1. CaNa₂F₄ (space group No. 141): r2SCAN splitting of the top two valence bands 0.00 eV